First-principles data

## Cu3AgSi2Se6 in P1, #1
PET-OMat-S (machine-learned potential) results
vt (polycrystal): 2.071 km/s
Debye characteristic temperature from elastic data: 245.8 K

## HfZr3S7Se in P3m1, #156, Nb_Zr defect (site 1 of 3), 1 in 9
PET-OMat-S+D3(BJ) (machine-learned potential) results
substitution energy: 2.1 eV